Ag7Te2Br3 (Cmc21) by r2SCAN → volume 25.6 Å^3/atom
Sr3PuN4 (Fmm2) by r2SCAN → volume 17.5 Å^3/atom
Tb7Cu3Te12 (P1) by r2SCAN → volume 31.3 Å^3/atom
Y2SnSb (Cmcm) by r²SCAN+rVV10 → volume 28.5 Å^3/atom